{"compound": "CaCo2Ga2", "space_group": "I4/mmm", "method": "PET-OMat-S (machine-learned potential)", "bulk modulus [GPa]": 80}
{"compound": "ordered Hf1.5Zr0.5OTe", "space_group": "P3m1", "method": "HSE06", "computed bandgap energy [eV]": 0.0}
{"compound": "ordered Sc0.5Ga0.25Al0.25N", "space_group": "I-4", "system": "under uniaxial strain of +3% in the [110] direction", "method": "GW (G0W0 from HSE06)", "computed bandgap energy [eV]": 4.2}
{"compound": "TiMo5Ir2", "space_group": "P-4m2", "system": "+4.5% uniaxial strain along [100], other dimensions held", "method": "vdW-DF-C09", "density of electronic states g(E) within roughly 0.2 eV on either side of the Fermi level [states/eV per atom]": 1.104}
{"compound": "VFeIrNi", "space_group": "Pmmm", "system": "(001)-plane biaxial strain: +0.5%", "method": "PBEsol", "remark": "doubtful", "longest V bond length in the first coordination shell [Å]": 2.580, "out-of-plane strain normal to (001) [%]": -0.462}
{"compound": "Al5NAs3Sb", "space_group": "Cm", "method": "HSE06", "density of electronic states g(E) within roughly 0.2 eV on either side of the Fermi level [states/eV per atom]": 0.021}
{"compound": "ordered Hf0.25Zr0.25Ti0.5CuSi2", "space_group": "I4mm", "system": "applied [110]–[001] shear of +4.5%", "method": "PBEsol", "computed bandgap energy [eV]": 0.0}
{"compound": "Na3PTe4", "space_group": "Pmn21", "method": "M06", "computed smallest direct gap [eV]": 2.498}